{"compound": "CdI2-type hafnium disulphide", "system": "oxygen in an interstitial position", "method": "r²SCAN+rVV10", "distance from the O atom to its nearest neighbour, S (charge 0) [Å]": 1.84, "distance from the O atom to its nearest neighbour, Hf (charge -2) [Å]": 1.96}
{"compound": "2H-tungsten disulphide", "space_group": "No. 194", "system": "oxygen in an interstitial position", "method": "DD-RSH-CAM", "distance from the O atom to its nearest neighbour, S (charge 0) [Å]": 1.45}